First-principles data

| compound | symmetry | method | formation energy from the elements [eV/atom] |
|---|---|---|---|
| magnesium scandium oxide (MgSc2O4) | #74 | DFT-r2SCAN | -3.39 |
| GeSi2 | P42/ncm | DFT-r2SCAN | 0.07 |
| OSrTeZn | #186 | DFT-r2SCAN | -1.81 |
| tantalum tungsten boride (Ta5W4B2) | #65 | DFT-r2SCAN | -0.38 |
| calcium copper silicide (CaCu2Si2) | #139 | DFT-r2SCAN | -0.43 |
| indium gallium selenide (InGa2Se4) | #9 | r2SCAN+rVV10 | -0.65 |
| Sr4As2O | I4/mmm | r2SCAN+rVV10 | -1.88 |
| Cs2Ag3 | Immm | DFT-PBEsol | 0.09 |
| barium zirconium telluride (BaZrTe3) | #194 | r2SCAN+rVV10 | -1.40 |
| Pt3Zn2Ga intermetallic | #47 | optB86b-vdW | -0.55 |
| AgAsGa2P4Si2 | #4 | DFT-r2SCAN | -0.28 |
| Ac3Os | R-3 | DFT-r2SCAN | -0.09 |